Simulation summary

AlN, magnesium replacing aluminum complexed with a missing nitrogen atom, charge +1, spin 1/2, about Cs symmetry, nucleus: Al with 3 N at 1.83 to 1.85 Å, with the most spin, mean of 2 alike by PBEsol on HSE06 geometries → quadrupole coupling eQVzz/h of ²⁷Al 21.9 MHz, net spin on the atom (in its Voronoi cell) 0.208 electrons
theta-Al2O3 in C2/m, Mg on Al's site next to a vacancy of Al, charge -1, spin 3/2, on the Al site with 4 O at a mean 1.77 Å and the Al site with 6 O at a mean 1.93 Å, about Cs symmetry, nucleus: Al with 6 O at 1.80 to 1.99 Å, part of the defect, 6.25 Å from the atom with the most spin by DD-PBE0 on HSE06 geometries (remark: the ground state is unsure) → quadrupole coupling eQVzz/h of ²⁷Al -7.19 MHz, net spin on the atom (in its Voronoi cell) -0.003 electrons